## tetragonal Hf2WSi2 (P4/mbm, no. 127)
DFT-r2SCAN results
modulus of rigidity: 126 GPa
Young's modulus: 310 GPa

## rhombohedral ScInSe2 (R-3m, no. 166)
HSEsol results
theoretical band gap E_g: 0.4 eV